Simulation summary

Calculations on Ca₅GaAl₂ [I4/mcm] with DFT (r2SCAN) yield a volume of 30.5 Å³/atom.